Within rev-vdW-DF2, an ordered monolayer of the sulfonic acid C8H18O3S (R-SO3H → RSO3* + H*, R = octyl, H* on a surface anion) on uncoated RuO$_{2}$(110) substrate (remark: not checked against measurements; r2SCAN+rVV10's magnetism here may be an artefact; a small difference, which magnifies errors; at one density or more, without spin, though the layer may be magnetic) is found to have an energy change per molecule added on taking the packing density from 2.55 to 3.40 per nm² (negative if energy is released) of -1.5 eV.
An ordered monolayer of the thiol C7H8S (R-SH → RS* + ½ H2, R = benzyl) on uncoated TiN(100) substrate was studied in optB88-vdW on rev-vdW-DF2 geometries (remark: not checked against measurements; a small difference, which magnifies errors), where its energy change per molecule added on taking the packing density from 3.20 to 3.74 per nm² (negative if energy is released) equals -1.9 eV and its energy change per molecule added on taking the packing density from 3.74 to 4.48 per nm² (negative if energy is released) equals -1.4 eV.
An ordered monolayer of the phosphonic acid C12H24F3O3P (R-PO(OH)2 → RPO3H* + H*, R = 12,12,12-trifluorododecyl, H* on a surface anion) on uncovered (110) surface of SnO$_{2}$ with the rutile structure was studied in r2SCAN+rVV10 on rev-vdW-DF2 geometries (remark: not checked against measurements; sensitive to the slab's thickness; a small difference, which magnifies errors; at one density or more, a proton has passed between the heads, so the equation gives their average form; at one density or more, protons moved, so the layer isn't quite the equation's product), where its energy change per molecule added on taking the packing density from 2.33 to 3.11 per nm² (negative if energy is released) equals -3.1 eV.
An ordered monolayer of the phosphonic acid C10H6F17O3P (R-PO(OH)2 → RPO3H* + ½ H2, R = 1H,1H,2H,2H-perfluorodecyl) on adsorbate-free Pt(111) surface was studied in optB88-vdW on rev-vdW-DF2 geometries (remark: not checked against measurements; a small difference, which magnifies errors), where its energy change per molecule added on taking the packing density from 2.50 to 3.00 per nm² (negative if energy is released) equals -2.6 eV and its energy change per molecule added on taking the packing density from 3.00 to 3.75 per nm² (negative if energy is released) equals -2.0 eV.
An ordered monolayer of the phosphonic acid C4H11O3P (R-PO(OH)2 → RPO3H* + H*, R = butyl, H* on a surface anion) on bare tetragonal SrTiO3(001), SrO-ended was studied in optB88-vdW on rev-vdW-DF2 geometries (remark: not checked against measurements; a small difference, which magnifies errors; at one density or more, protons moved, so the layer isn't quite the equation's product; at one density or more, includes a rearrangement of the surface), where its energy change per molecule added on taking the packing density from 2.20 to 3.30 per nm² (negative if energy is released) equals -2.4 eV.
Within r2SCAN+rVV10 on rev-vdW-DF2 geometries, an ordered monolayer of the phosphonic acid C18H39O3P (R-PO(OH)2 → RPO3H* + H*, R = octadecyl, H* on a surface anion) on uncovered (110) surface of TiO$_{2}$ with the rutile structure (remark: not checked against measurements; sensitive to the slab's thickness; a small difference, which magnifies errors; at one density or more, not every molecule is bonded to the surface; at one density or more, protons moved, so the layer isn't quite the equation's product) is found to have an energy change per molecule added on taking the packing density from 3.49 to 5.23 per nm² (negative if energy is released) of -2.3 eV.
An ordered monolayer of the sulfonic acid C6H6O3S (R-SO3H → RSO3* + ½ H2, R = phenyl) on uncoated RuAl(110) substrate was studied in BEEF-vdW on rev-vdW-DF2 geometries (remark: not checked against measurements; r2SCAN+rVV10's magnetism here may be an artefact; a small difference, which magnifies errors; at one density or more, a ring has leant over, and binds through its carbons), where its energy change per molecule added on taking the packing density from 3.19 to 3.99 per nm² (negative if energy is released) equals -3.2 eV.
An ordered monolayer of the silanetriol C12H28O3Si (O-H* + R-Si(OH)3 → O-Si(OH)2R* + H2O, R = dodecyl) on hydroxylated monoclinic ZrO$_{2}$($\bar{1}$11) with 4.5 bridging OH per nm² was studied in optB88-vdW on rev-vdW-DF2 geometries (remark: not checked against measurements; the silanes aren't cross-linked; a small difference, which magnifies errors; at one density or more, includes a rearrangement of the surface; at one density or more, protons moved, so the layer isn't quite the equation's product), where its energy change per molecule added on taking the packing density from 2.25 to 4.51 per nm² (negative if energy is released) equals -2.0 eV.
Within optB88-vdW on rev-vdW-DF2 geometries, an ordered monolayer of the thiol C12H26S (R-SH → RS* + ½ H2, R = dodecyl) on uncoated ZrN(100) substrate (remark: not checked against measurements; a small difference, which magnifies errors) is found to have an energy change per molecule added on taking the packing density from 3.18 to 3.82 per nm² (negative if energy is released) of -3.7 eV and an energy change per molecule added on taking the packing density from 3.82 to 4.77 per nm² (negative if energy is released) of -2.9 eV.
An ordered monolayer of the alkyne C20H38 (R-C≡CH → RCC* + ½ H2, R = octadecyl) on adsorbate-free Co(0001) surface was studied in BEEF-vdW on rev-vdW-DF2 geometries (remark: not checked against measurements; a small difference, which magnifies errors), where its energy change per molecule added on taking the packing density from 3.81 to 4.76 per nm² (negative if energy is released) equals -2.3 eV and its energy change per molecule added on taking the packing density from 4.76 to 5.44 per nm² (negative if energy is released) equals -1.1 eV.
Within rev-vdW-DF2, an ordered monolayer of the amine C6H7N (R-NH2 → RNH2*, R = phenyl) on clean wurtzite ZnO(10$\bar{1}$0) (remark: not checked against measurements; a small difference, which magnifies errors) is found to have an energy change per molecule added on taking the packing density from 2.39 to 2.98 per nm² (negative if energy is released) of -1.5 eV and an energy change per molecule added on taking the packing density from 2.98 to 3.98 per nm² (negative if energy is released) of -1.3 eV.
Within r2SCAN+rVV10 on rev-vdW-DF2 geometries, an ordered monolayer of the carboxylic acid C13H23F3O2 (R-COOH → RCOO* + H*, R = 12,12,12-trifluorododecyl, H* on a surface anion) on bare GaN(10-10) (remark: not checked against measurements; a small difference, which magnifies errors) is found to have an energy change per molecule added on taking the packing density from 2.43 to 3.04 per nm² (negative if energy is released) of -4.8 eV and an energy change per molecule added on taking the packing density from 3.04 to 4.06 per nm² (negative if energy is released) of -3.2 eV.
Within r2SCAN+rVV10 on rev-vdW-DF2 geometries, an ordered monolayer of the alkyne C10H18 (R-C≡CH → RCC* + ½ H2, R = octyl) on adsorbate-free Ir(111) surface (remark: not checked against measurements; a thicker slab probably binds a little more strongly; a small difference, which magnifies errors) is found to have an energy change per molecule added on taking the packing density from 3.93 to 4.49 per nm² (negative if energy is released) of -1.9 eV and an energy change per molecule added on taking the packing density from 4.49 to 5.24 per nm² (negative if energy is released) of -0.8 eV.
Within BEEF-vdW on rev-vdW-DF2 geometries, an ordered monolayer of the amine C4H11N (R-NH2 → RNH2*, R = butyl) on adsorbate-free Au(111) surface (remark: not checked against measurements; without the herringbone reconstruction; a small difference, which magnifies errors; at one density or more, not every molecule is bonded to the surface) is found to have an energy change per molecule added on taking the packing density from 3.92 to 4.58 per nm² (negative if energy is released) of 0.3 eV and an energy change per molecule added on taking the packing density from 4.58 to 5.49 per nm² (negative if energy is released) of -1.2 eV.
An ordered monolayer of the alcohol C18H38O (R-OH → RO* + H*, R = octadecyl, H* on a surface anion) on bare β-Ga2O3(010) was studied in BEEF-vdW on rev-vdW-DF2 geometries (remark: not checked against measurements; the uncoated surface has a lower, rebuilt form; a small difference, which magnifies errors), where its energy change per molecule added on taking the packing density from 2.91 to 4.37 per nm² (negative if energy is released) equals -2.0 eV.
Within BEEF-vdW on rev-vdW-DF2 geometries, an ordered monolayer of the phosphonic acid C12H27O3P (R-PO(OH)2 → RPO3H* + ½ H2, R = dodecyl) on adsorbate-free Ni(111) surface (remark: not checked against measurements; a small difference, which magnifies errors) is found to have an energy change per molecule added on taking the packing density from 3.21 to 3.85 per nm² (negative if energy is released) of -0.9 eV and an energy change per molecule added on taking the packing density from 3.85 to 4.81 per nm² (negative if energy is released) of -2.8 eV.